Calculated properties

HSE06 on r2SCAN geometries predicts that an O atom (bonded to 1 In, 1 Ga and 1 Zn at 1.88 to 2.07 Å) in low-density amorphous InGaZnO4 (4.75 g/cm³) (pristine, quenched model 8) (remark: such values missed their lab check; a learned potential made the glass) has a ¹⁷O quadrupolar coupling constant C_Q of 5.54 MHz.